Calculated properties

PBEsol predicts that Pd-site Fe (FePd) (site 2 of 2) in orthorhombic Na2Pd3O4 (Immm) (1-in-12 replacement) has a substitution energy of -0.4 eV.